Computed values

rutile stannic oxide (P4_2/mnm, No. 136), Ga_Sn-Ta_Sn pair, charge 0, atom: O with 1 Ta at 1.93 Å, 1 Sn at 2.08 Å and 1 Ga at 2.16 Å, 1.9 Å from the defect by DFT (r2SCAN) -> ground-state Bader charge of O -1.24 e, change in O Bader charge relative to the perfect crystal 0.05 e